DFT results

PBE+D3(BJ) gives Ag3CuIn8 intermetallic in C222, #21 a volume per atom of 21.3 Å^3/atom.
MACE-MPA-0 (machine-learned potential) predicts that FeCoNi in P2/m (-1.6% uniaxial strain along [001]) has a volume per atom of 11.3 Å^3/atom.
MACE-MPA-0 (machine-learned potential) gives CdVO2S in P4/mmm, #123 a volume per atom of 15.6 Å^3/atom.
PET-OMat-S (machine-learned potential) predicts that Au3PTe4 in I-42m, #121 has a volume per atom of 30.5 Å^3/atom.